Simulation summary

Within transition-state theory on optB88-vdW//r2SCAN+rVV10 (no better than guessing on published processes), the initial uptake of bis(diethylamino)silane with no inhibitor on bare copper(111) versus amorphous SiO₂, OH coverage 4.1 nm⁻² (precursor partial pressure 10 Pa) (remark: r2SCAN+rVV10 missed its lab check on sticking probabilities; first steps on ideal surfaces, not a film's selectivity; one patch of a glass that a learned potential made; the reference surface relaxed to a lower form; the slab has a lower form; this approach missed its lab check on selectivity; uptake on Cu(111) may be too high) is found to have a log10(R_Cu(111)/R_SiO₂) for uptake at 150 °C of 0.0, a log10(R_Cu(111)/R_SiO₂) for uptake at 250 °C of 0.0 and a log10(R_Cu(111)/R_SiO₂) for uptake at 350 °C of 0.3. A Ru atom (in C14H17Ru; bonded to 10 C) of the adsorbed product of the step Ru(EtCp)2 → C14H17Ru* + H* (Ru(EtCp)2 dissociates at a C-H bond of an ethyl's CH3) on clean Ir(111) (surface coverage 0.98 nm⁻²) was studied in r2SCAN ΔSCF on r2SCAN+rVV10 geometries (remark: not checked against measurements; the product may have lower forms; a charge-transfer final state, so the main line may lie higher; less sure for a transition metal in a compound), where its core-level Ru 3d5/2 binding-energy shift (relative to Ru bonded to 10 C in gaseous Ru(EtCp)2, after adding the adsorbate-free surface's work function) equals 0.25 eV and its final-state (screening) part of the Ru 3d5/2 shift (relative to Ru bonded to 10 C in gaseous Ru(EtCp)2, after adding the adsorbate-free surface's work function) equals -1.83 eV. Within HSE06 hybrid DFT, Cl on O's site in amorphous In-Ga oxide (In:Ga = 2:1) (mean over sites, Fermi level at the conduction band minimum, against ½Cl2 and ½O2) (remark: a learned potential made the glass; not checked against measurements; some sites trap no further electrons; some of its traps are shallow in r2SCAN, and may ionise in a larger cell) is found to have a defect formation energy, q = -1 of 3.91 eV. a single Mo-for-Ni substitution (site depth 0.7 Å) in Ni-terminated δ-Ni₂Si(100) (c > a > b cell setting) was studied in rev-vdW-DF2 (remark: this method missed its lab check on pure metals; the clean slab may be magnetic), where its Mo-for-Ni substitutional energy E_subst (reference states: pure solid Mo, pure ferromagnetic solid Ni) equals 1.90 eV. Within r2SCAN+rVV10, clean p(2×2) Ge(100) with tilted (buckled) surface dimers and adsorbed SiF₂ (adsorbed without dissociation, 0.78/nm²) (remark: this method missed its lab check) is found to have an E_slab+ads − E_slab − E_ads,free of -2.03 eV. CHCHC adsorbed on Rh(111) with a precoverage of 4.0 CH₃C nm⁻² (1.01 nm² of surface per periodic cell) was studied in r2SCAN+rVV10//rev-vdW-DF2 (remark: the same calculation in rev-vdW-DF2 missed its lab check on clean surfaces; the slab's lower magnetic state isn't used), where its formation energy referenced to gas-phase CH₄ and H₂ equals 3.58 eV and its shift in adsorption energy vs. the clean surface (positive if weaker) equals 0.26 eV. the gas-phase ligand exchange ScCl3 + SiH2Cl2 → ScHCl2 + SiHCl3 was studied in PBE0-D3(BJ)//ωB97X-D3(BJ) (remark: not checked against measurements), where its molar reaction enthalpy ΔrH at T = 298 K equals 127.6 kJ mol⁻¹. Within DFT (PBEsol), magnesium-doped tetragonal HfO₂ (space group P42/nmc) with Mg on 6.25% of its cation sites and compensating vacancies on 3.12% of its O sites (coherent with the (111) plane of the polar phase at +2% biaxial strain, in its own most stable orientation, one SQS supercell (Hf₃₀Mg₂O₆₂)) (remark: not checked against measurements; the tetragonal cell is distorted, and is tetragonal only on average) is found to have a shortest axis of the pseudocubic unit cell of 5.075 Å, an intermediate axis length of the pseudocubic unit cell of 5.082 Å and a longest edge of the pseudocubic cell of 5.164 Å. Within ωB97M-V/SMD//B3LYP-D4, the aqueous cleavage of the Si-N bond of Si(OH)3-NH2 (a cluster model of silicon nitride) by OH⁻ (4 further explicit waters, etchant at 1 mol/L, associative path) (remark: this method missed its lab check) is found to have a ΔGRC relative to isolated reactants (T = 25 °C) of -6.3 kJ mol⁻¹, a relative Gibbs energy of TS1 (Si-O bond forming and H transfer, 25 °C, separated reactants taken as zero) of 40.8 kJ mol⁻¹, a free energy of intermediate 1 (adduct) at 25 °C with respect to the separated reactants of 9.2 kJ mol⁻¹, a ΔG‡(TS2, H transfer) measured from the separated reactants at 25 °C of 31.3 kJ mol⁻¹, a G_rel of intermediate 2 (adduct, 25 °C, reference: reactants at infinite separation) of -0.7 kJ mol⁻¹ and a Gibbs energy of the third reaction intermediate (adduct) minus the summed Gibbs energies of the individual reactants at 25 °C of -11.5 kJ mol⁻¹. Within HSE06 (partly with r2SCAN force constants) + T-matrix and Boltzmann transport, the F interstitial (Fᵢ) in 3C-gallium monophosphide (q = -1, n_def = 1 × 10²⁰ cm⁻³, no scattering by free carriers) (remark: the same calculation in r2SCAN missed its lab check on dopants that give free carriers; the defect's scattering is probably a little low) is found to have a mean defect-induced phonon scattering rate at 0.5 THz of 0.0098 ns⁻¹, a mean defect-induced phonon scattering rate at 1 THz of 0.19 ns⁻¹, a mean defect-induced phonon scattering rate at 1.5 THz of 1.5 ns⁻¹, a mean defect-induced phonon scattering rate at 2 THz of 28 ns⁻¹ and a mean defect-induced phonon scattering rate at 3 THz of 65 ns⁻¹. A Pd dopant on an Al site (PdAl) in wurtzite aluminium nitride was studied in r2SCAN with HSE06 band edges, where its highest stable charge state equals 2 e and its minimum stable charge q_min equals -3 e. The reaction [C4H8O]H* + Ru(EtCp)2 → [C4H8O]Ru(EtCp)* + EtCpH (Ru(EtCp)2 = bis(ethylcyclopentadienyl)ruthenium) at a full inhibitor layer of butanal (bound by butanal + H* → C4H9O*; 3.0 per nm²), less one molecule per cell, on hydroxylated monoclinic ZrO2(-111), with 4.5 bridging OH per nm² (1.33 nm² cell) was studied in HSE06-D3(BJ)//r2SCAN+rVV10 (remark: not checked against measurements; an unconfirmed saddle), where its ETS relative to the separated reactants equals 1.87 eV and its activation energy from the adsorbed state equals 3.18 eV. An O atom (bonded to 3 In and 1 Zn; 2.83 Å from the defect) at interstitial H (charge -1; as H on metal; nearest metals Zn at 1.8 Å, In at 1.8 Å, In at 2.8 Å, Ga at 2.9 Å and In at 3.0 Å) in a-In–Ga–Zn–O with cation ratio In:Ga:Zn = 4:1:1 was studied in r2SCAN meta-GGA (remark: such values missed their lab check; a learned potential made the glass; usually not the lowest form at this charge), where its C_Q (e²qQ/h) of ¹⁷O equals 2.30 MHz and its EFG asymmetry parameter η equals 0.17. Within r2SCAN-D4//PBE0-D3(BJ), the gas-phase reaction Si(OMe)4 + HF → SiF(OMe)3 + MeOH (remark: not checked against measurements) is found to have a ΔH(298 K) of reaction of -38.9 kJ mol⁻¹. (benzene)(1,3-cyclohexadiene)ruthenium adsorbed on bare α-MoO3(010) (adsorbed without dissociation, 0.77/nm²) was studied in r2SCAN+rVV10 (remark: the program warned about an electronic state; the gap nearly closes, so it's sensitive to the cell and method), where its minimum non-bonding separation of adsorbate H from surface Mo equals 3.25 Å, its largest change in d(Ru–C) from the free to the adsorbed molecule equals 0.058 Å and its largest-magnitude change in C-C bond length on adsorption (signed) equals -0.025 Å. Re at the coincidence interface of Cu(111) with β-Si3N4(0001) (one solute atom per 0.50 nm², matched at 9:1 surface cells, rotated by 0°, Si3N4 strained by -0.3% and -0.3%) was studied in r2SCAN meta-GGA (remark: not checked against measurements; an idealized interface, with no sites tried inside the Si3N4), where its solute segregation energy to the lowest-energy site from a substitutional site in bulk Cu (negative if bound) equals -0.49 eV. Within r2SCAN meta-GGA, W (wolfram) (space group Im3̄m) ((110) biaxial tension, equal in-plane strains, zero out-of-plane normal stress) is found to have a lowest vibrational frequency of a small supercell biaxially strained by 6% (rigid translations removed, imaginary shown as negative) of 2.69 THz and a lowest vibrational frequency of a small supercell biaxially strained by 8% (rigid translations removed, imaginary shown as negative) of 2.06 THz. Within optB88-vdW//r2SCAN+rVV10, the reaction [C5HF6O2]* + MoCl5 → Cl* + [C5HF6O2]MoCl4 at a full inhibitor layer of hexafluoroacetylacetone (enol) (bound by Hhfac + NH2* → C5HO2F6* + NH3; 1.7 per nm²) on amorphous Si3N4 with 4.3 NH2 and 4.3 NH per nm² (1.16 nm² cell) (remark: not checked against measurements; its edge-sharing tetrahedra may be unusually reactive; one patch of a glass that a learned potential made; the slab has a lower form) is found to have an energy change of reaction from isolated reactants to adsorbed products of -0.50 eV and a reaction energy from the separated reactants to the separated products of 0.02 eV. Within r2SCAN+rVV10, a free-standing (010) film of 8 cation layers cut from monoclinic (P21/c) Hf0.5Zr0.5O2 (Hf and Zr in alternate planes, bare) (remark: not checked against measurements) is found to have an effective coordination number in cation layer 7, counted from the surface with the higher vacuum level of 6.5 and an effective coordination number in cation layer 8, counted from the surface with the higher vacuum level of 5.3. the complexation of aqueous [MoOF₃(OH)(H₂O)] by HF to form [MoOF₄(H₂O)] with loss of H₂O was studied in PBE0-D3(BJ)/SMD//B3LYP-D4 with 12 explicit outer waters (remark: not checked against measurements, and ωB97M-V/SMD's mean absolute error on binding constants is 1.8 log units; a species often fell apart among outer waters), where its log Keq at 25 °C equals -3.8. A Ge–Ge defect pair (GeSi–GeSi) in alpha-quartz silicon(IV) oxide (charge -1, spin 1/2, about C1 symmetry, nucleus: Ge with 4 O at 1.79 to 1.92 Å, part of the defect and with the most spin) was studied in PBEsol on HSE06 geometries (remark: this charge is never the stable one; the sign means little, as η is near 1), where its germanium-73 quadrupole coupling constant (QCC) equals -27.0 MHz. Ce-doped polar orthorhombic ZrO₂ (Pca2₁) with Ce on 6.25% of cation sites (coherent with the (001) plane of the polar phase at -3% biaxial strain, in its own most stable orientation, one SQS supercell (Zr₃₀Ce₂O₆₄)) was studied in DFT (PBEsol) (remark: not checked against measurements), where its shortest axis of the pseudocubic unit cell equals 4.925 Å, its intermediate axis length of the pseudocubic unit cell equals 5.115 Å and its longest edge of the pseudocubic cell equals 5.335 Å. the gas-phase formation of MoH(O)F₃ and Al(CH₃)₂F from MoOF₄ and AlH(CH₃)₂ via ligand exchange was studied in ωB97X-D3(BJ), where its r(Al–F) for the bond formed in the second product equals 1.67 Å, its Mayer bond order of the second product's new aluminum–fluorine bond equals 1.06 and its Hirshfeld charge at the Al center of the second product equals 0.65 e. Within ωB97M-V//ωB97X-D3(BJ), the gas-phase formation of TiBr₃Cl and BBrCl₂ from TiBr₄ and BCl₃ via ligand exchange (remark: not checked against measurements) is found to have a TS enthalpy at 298 K relative to separated reactants (singlet pathway, step 2 of 2) of 46.2 kJ mol⁻¹.